We ran r²SCAN on Sr2HfMnO6 (strontium hafnium manganese oxide) (P4/mmm) (relaxed from P4/mmm) (remark: not the ground state; doubtful: it includes the strain energy of another functional's geometry) and found that its heat of formation is -3.13 eV atom⁻¹.